According to r²SCAN+rVV10//rev-vdW-DF2, the reaction 1/3 Ru3(CO)12(g) + 2 O2(g) → Ru(s) + 4 CO2(g) (remark: this method missed its lab check, putting depositions too far uphill) has an electronic energy of reaction of -9.48 eV, a Gibbs free energy change at 200 °C for gaseous reactants and products each at 1 bar of -10.22 eV, a Gibbs free energy change at 300 °C for gaseous reactants and products each at 1 bar of -10.39 eV and a Gibbs free energy change at 400 °C for gaseous reactants and products each at 1 bar of -10.55 eV.

According to r²SCAN+rVV10//rev-vdW-DF2, the reaction MoOF4(g) + 1/2 (CH3)2NNH2(g) → Mo(s) + CO(g) + 1/2 N2(g) + 4 HF(g) (remark: this method missed its lab check, putting depositions too far uphill) has an electronic energy of reaction of 3.44 eV, a Gibbs free energy change at 200 °C for gaseous reactants and products each at 1 bar of 0.52 eV, a Gibbs free energy change at 300 °C for gaseous reactants and products each at 1 bar of -0.04 eV and a Gibbs free energy change at 400 °C for gaseous reactants and products each at 1 bar of -0.60 eV.